DFT results

At the r²SCAN level, a neutral Ge vacancy (9-fold site) in LaRh6Ge4 (P-6m2) (33-atom cell) shows a density of states within about 0.4 eV of the Fermi energy of 0.525 states/eV per atom.
At the r2SCAN+D3(BJ)-ATM+SOC level, Sn$_3$Ag$_5$Pd$_4$ (P3m1, no. 156) shows a density of states within about 0.4 eV of the Fermi energy of 0.351 states/eV per atom.